[r²SCAN] Ti2AlB2 (R-3m): total magnetic moment per atom = 0.0 μ_B/atom
[r²SCAN] ThO (thorium monoxide) (Fm-3m): total magnetic moment per atom = 0.0 μ_B/atom
[r²SCAN] Au5Hg (C2/m): total magnetic moment per atom = 0.0 μ_B/atom
[r²SCAN] Mg2Ga (I41/amd): total magnetic moment per atom = 0.0 μ_B/atom
[r²SCAN] ScTiPt2 (Fm-3m): total magnetic moment per atom = 0.0 μ_B/atom
[r²SCAN+rVV10] Rb2ZnO2 (Cmcm): total magnetic moment per atom = 0.0 μ_B/atom
[HSE] Ti2PoO6 (P-31m): total magnetic moment per atom = 0.0 μ_B/atom
[r²SCAN] DyPdBi (F-43m) (remark: 4f moments left out): total magnetic moment per atom = 0.0 μ_B/atom
[r²SCAN] Cs3ZnAlO4 (C2): total magnetic moment per atom = 0.0 μ_B/atom
[GGA-PBEsol] SrCd2In (P4/mmm): total magnetic moment per atom = 0.0 μ_B/atom
[GGA-PBEsol] NaAlSiO4 (I-4): total magnetic moment per atom = 0.0 μ_B/atom
[r²SCAN+rVV10] Ca3SnTe4 (I4/mmm): total magnetic moment per atom = 0.0 μ_B/atom
[r²SCAN] MgZn12 (I4/mmm): total magnetic moment per atom = 0.0 μ_B/atom
[GGA-PBE] Sc2CuC (P63/mmc): total magnetic moment per atom = 0.0 μ_B/atom
[r²SCAN+rVV10] Sn2TeCl2 (P-3m1): total magnetic moment per atom = 0.0 μ_B/atom
[GGA-PBEsol] ZrTiN2 (P4/mmm): total magnetic moment per atom = 0.0 μ_B/atom
[r²SCAN] La4Mg (I4/m): total magnetic moment per atom = 0.0 μ_B/atom
[r²SCAN] CaNiAsH2 (P63/mmc): total magnetic moment per atom = 0.0 μ_B/atom
[r²SCAN+D4] P4N4Cl8 (I-42m): total magnetic moment per atom = 0.0 μ_B/atom
[r²SCAN+rVV10] K2NaLi2Bi4 (I4/mmm): total magnetic moment per atom = 0.0 μ_B/atom
[GGA-PBEsol] YPt5P (P4/mmm): total magnetic moment per atom = 0.0 μ_B/atom
[r²SCAN] Lu2Rh3Ge (R-3m): total magnetic moment per atom = 0.0 μ_B/atom
[r²SCAN] Li2Mg4Hf9N14 (P-3m1): total magnetic moment per atom = 0.0 μ_B/atom
[r²SCAN+rVV10] In3AlSe5S (P31): total magnetic moment per atom = 0.0 μ_B/atom
[r²SCAN] PbSnS2 (Pmc21): total magnetic moment per atom = 0.0 μ_B/atom
[r²SCAN] CaHfPt2As2 (P63/mmc): total magnetic moment per atom = 0.0 μ_B/atom
[r²SCAN] Pt6ZnGa8Ge3 (P-4m2): total magnetic moment per atom = 0.0 μ_B/atom
[r²SCAN+rVV10] Cs2CdGe4 (Imm2): total magnetic moment per atom = 0.0 μ_B/atom
[r²SCAN+rVV10] Ba2Cd (I4/mmm): total magnetic moment per atom = 0.0 μ_B/atom
[GGA-PBEsol] Au4TlPbSb2 (Pm): total magnetic moment per atom = 0.0 μ_B/atom
[HSE06+D3] AlGeSe (P2/m): total magnetic moment per atom = 0.0 μ_B/atom
[r²SCAN] Cs2Te (cesium telluride) (Pnma): total magnetic moment per atom = 0.0 μ_B/atom